Computed values

At the PBE level, an atomically thin sheet of CuO (remark: doubtful: a missing or small moment may come from starting with too little spin, or none) shows a WF of 4.93 eV.
At the vdW-DF-C09 level, an atomically thin sheet of SrSbSe2Br shows a WF of 4.76 eV.
At the LDA level, an atomically thin sheet of C (-1% biaxial strain in its plane) shows a WF of 4.58 eV.
At the HSE06 level, an atomically thin sheet of TiSnSe4 (remark: doubtful: this k-mesh is coarse for a metal) shows a WF of 5.75 eV.
According to PBEsol, an atomically thin sheet of TiSSe has a WF of 5.61 eV.
At the PBEsol level, a sheet of TiPtSTe3 (-1.5% biaxial strain in its plane) (remark: doubtful) shows a WF of 4.38 eV.
At the PBE level, an atomically thin sheet of Ga2SeTe2 (remark: doubtful) shows a WF of 5.33 eV.
At the PBEsol level, a sheet of ZnAl2S4 (remark: doubtful) shows a WF of 6.55 eV.
At the PBEsol level, an atomically thin sheet of ZrTiSe4 (-1% biaxial strain in its plane) (remark: doubtful: the k-mesh, or the interpolation on it, may be too coarse) shows a WF of 5.31 eV.
At the PBE level, an atomically thin sheet of VHfS2Se2 (remark: doubtful) shows a WF of 5.47 eV.
According to PBE, a sheet of WSe2 has a WF of 4.90 eV.
According to revPBE, an atomically thin sheet of Hf3VSe8 (-1.6% biaxial strain in its plane) (remark: doubtful) has a WF of 5.03 eV.
According to PBEsol, an atomically thin sheet of NbSSe (-0.5% biaxial strain in its plane) (remark: doubtful) has a WF of 5.65 eV.
At the MS2 level, an atomically thin sheet of TaWTe4 (-1% biaxial strain in its plane) shows a WF of 5.00 eV.
According to PBEsol, an atomically thin sheet of TaS2 has a WF of 5.98 eV.
At the PBEsol level, a sheet of VHf2S6 shows a WF of 5.96 eV.